Computed values

Ta4Hf2SiGe3 [Amm2, no. 38]; AM05 (remark: doubtful: it includes the strain energy of another functional's geometry); excess enthalpy over a mechanical mixture of P4/mbm HfTa2Si2 and P4/mbm HfTa2Ge2 -0.362 meV/atom